HSE06 gives a neutral O interstitial in NiO2F (space group C2221) (32-atom cell, from the pure elements) (remark: doubtful: it includes the strain energy of another functional's geometry) an E_form of -6.62 eV.
r2SCAN gives a neutral Zn vacancy (8-fold site) in Mg5 Pt1 Zn4 (space group No. 123) (40-atom cell, from the pure elements) an E_form of 0.41 eV.
PET-MAD-S 1.6 (machine-learned potential) predicts that a neutral Ti-on-Ta antisite in Ti2TaNbC4 (space group R-3m) (32-atom cell, from the pure elements) has an E_form of -0.69 eV.
HSE06 gives a neutral Al vacancy (site 1 of 4) in Al2 As1 In1 N2 (space group No. 8) (36-atom cell, from the pure elements) (remark: doubtful: it includes the strain energy of another functional's geometry) an E_form of 3.19 eV.
PBEsol predicts that a neutral Zn vacancy (site 2 of 3) in Au4 Sc1 Zn3 (space group No. 123) (32-atom cell, from the pure elements) has an E_form of 1.11 eV.
HSE06 gives a neutral Ti vacancy in Sn1 Ti1 V2 (space group No. 131) (32-atom cell, from the pure elements) (remark: doubtful: it includes the strain energy of another functional's geometry) an E_form of 1.04 eV.
mBEEF gives a neutral Ag vacancy (site 1 of 2) in Ag3 Al2 Ga1 (space group No. 59) (24-atom cell, from the pure elements) (remark: doubtful: it includes the strain energy of another functional's geometry) an E_form of 0.74 eV.
PBEsol predicts that a neutral Ni-on-Zn antisite in HfNi2ZnAl4 (space group I4/mmm) (32-atom cell, from the pure elements) has an E_form of 0.30 eV.